Calculated properties

PBEsol gives Li6S2HI [C2] a formation energy per atom of -1.03 eV per atom.
rigid-ion Morse (force field) predicts that tetragonal perovskite BTO (-1% uniaxial deformation along [001]) (remark: doubtful) has a frequency of the lowest Γ-point optical mode (negative values denote imaginary frequencies) of 192.3 cm-1.